Calculated properties

At the r2SCAN with spin–orbit coupling level, triclinic Au2Cl2S (P-1) shows a hole-band spin splitting of 0.00 meV, a coefficient α of the SOC-induced valence-band spin splitting of 0.00 eV Å, a conduction-band spin splitting Δc of 0.00 meV and a spin-splitting coefficient αCB of 0.00 eV Å.
According to DFT (r2SCAN), antiperovskite CCo3Mg has an avg. Bader vol. (Mg) of 5.1 Å^3, an avg. Bader vol. (Co) of 13.3 Å^3 and an avg. Bader vol. (C) of 8.5 Å^3.
At the DFT (r2SCAN) level, tetragonal Ir4PtV5 (P4/mmm) shows a computed Eg (with SOC) of 0.00 eV.
At the DFT (r2SCAN) level, orthorhombic Na2Se2Zn (Ibam) shows an electron effective mass mn* (density of states) of 0.22 m0, a CB effective density of states at 300 K of 2.5e+18 cm⁻³, an energy separation between the two lowest conduction bands of 1.23 eV, an effective mass of a hole (m*h) of 1.4 m0, a density-of-states mass md* for holes of 2.3 m0 and a valence band effective density of states Nv at 300 K of 9e+19 cm⁻³.
At the DFT (r2SCAN) level, tetragonal BaCs2O4 (I-42d) shows an electron effective mass mn* (density of states) of 3.8 m0, a CB effective density of states at 300 K of 1.9e+20 cm⁻³, an energy separation between the two lowest conduction bands of 0.30 eV, an effective mass of a hole (m*h) of 11 m0, a density-of-states mass md* for holes of 16 m0 and a valence band effective density of states Nv at 300 K of 1.7e+21 cm⁻³.
According to DFT (r2SCAN), Sn5AsP4 (Immm) has a real relative permittivity (n² − k²) at 633 nm of 10 and an ε2 at 633 nm of 43.
At the DFT (r2SCAN) level, orthorhombic As3Ca2CoNi2 (Immm) shows a nearest-neighbour Ni–As distance of 2.25 angstrom, a nearest-neighbour Co–As distance of 2.30 angstrom, a nearest-neighbour Ca–As distance of 3.01 angstrom and a nearest-neighbour Ca–Ni distance of 3.08 angstrom.
According to DFT (r2SCAN), Ac4PdO7 (C2/m) has a nearest-neighbour Pd–O distance of 2.04 angstrom and a nearest-neighbour Ac–O distance of 2.37 angstrom.
At the r2SCAN+rVV10 level, triclinic C15H20Cl2SiZr (P-1) shows an energy above the convex hull of 93 meV atom⁻¹, an atomization energy per atom of 4.77 eV per atom and a ρ of 1.60 g cm⁻³.
According to DFT (r2SCAN), tetragonal AgCo2Sc3 (P4/mmm) has an occupation n_3d per Sc atom of 2.0, a centre of gravity of the occupied Sc 3d states with respect to the Fermi energy of -1.74 eV, an occupation n_3d per Co atom of 7.9, a centre of gravity of the occupied Co 3d states with respect to the Fermi energy of -1.91 eV, an occupation n_4d per Ag atom of 9.8 and a centre of gravity of the occupied Ag 4d states with respect to the Fermi energy of -5.29 eV.
At the r2SCAN shifted to the HSE06 gap level, triclinic Li2O4Os (P-1) shows a long-wavelength index of refraction of 2.39, a high-frequency dielectric constant of 5.70, a n at 589 nm of 3.02, a long-wavelength birefringence of 0.461, a Δn at 589 nm of 1.408 and a direct absorption onset at α = 1 μm⁻¹ of 1.98 eV.
At the r2SCAN+rVV10 level, Sr2MnNpSe5 (Cmc21) shows a local magnetic moment on Mn of 4.14 μ_B and a local magnetic moment on Np of 3.18 μ_B.